GGA-PBEsol predicts that Ti<sub>3</sub>VRu<sub>4</sub> (space group P4/mmm, no. 123) has an E<sub>f</sub> of -0.60 eV/atom.
AM05 gives InB<sub>5</sub>PSb<sub>5</sub> (space group P3m1, no. 156) a calculated band-gap energy of 0.00 eV.